First-principles data

adsorbed MoCl4 on Mo(321) with preadsorbed O at 10.8 atoms/nm², 1.11 nm² surface supercell by rev-vdW-DF2 (remark: the layer rearranges into a higher form than its reference, and a lower one may exist; it may split as it lands) → shortest Mo(adsorbate)–Mo(surface) bond length 2.49 Å, d(Cl_ads–Mo_surf), shortest 2.47 Å, maximum Mo–Cl bond distance in the adsorbate 2.56 Å